Simulation summary

r²SCAN run on Ta diffusion along the Σ13 (31-40)[0001] symmetric tilt grain boundary in hcp Ru (remark: this method missed its lab check; may depend on the cell's width) finished: activation energy in the easiest direction minus the bulk value = -1.89 eV, ΔQ + E_seg for the direction of lowest activation energy, with ΔQ = Qgb − Q_bulk = -2.78 eV
GGA-PBEsol run on W self-diffusion along the coincidence interface of W(110) with Al-terminated α-Al2O3(0001), matched at 11:4 surface cells, rotated by 7.1°, Al2O3 strained by 3% and -3.4% (remark: the same calculation in r2SCAN missed its lab check; an idealized interface; metastable, as the host can rebuild around the defect; the path in the bulk is nearly flat, and its top is unsure; the cell's two interfaces act on each other across the thin layer) finished: activation energy in the easiest direction minus the bulk value = -2.44 eV
GGA-PBEsol run on Si self-diffusion along the Σ5 (001) twist grain boundary in diamond-cubic Si, charge state 0 (remark: not checked against measurements; not relaxed in its magnetic state) finished: activation energy in the easiest direction minus the bulk value = -0.77 eV